Computed values

When YTlPbI6 (space group P312) is calculated with LDA, the volume is 41.4 Å3/atom. When FrRuCl2F4 (space group P-1) is calculated with GGA-PBEsol (remark: not the ground state), the total magnetic moment per atom is 0.38 μB per atom.